| Crystal | Functional | First reactant's Hirshfeld charge on tantalum [e] | Reactive silicon–silicon bond length in the second reactant [Å] | Mayer bond order (MBO) of the second reactant's reacting Si–Si bond | Si Hirshfeld charge (reaction site, second reactant) [e] |
|---|---|---|---|---|---|
| the gas-phase addition Ta((CH3)3CN)(N(CH3)2)3 + Si2H6 → Ta(SiH3NC(CH3)3)(N(CH3)2)3(SiH3) | ωB97X-D3(BJ) | 0.67 | 2.33 | 0.95 | 0.2 |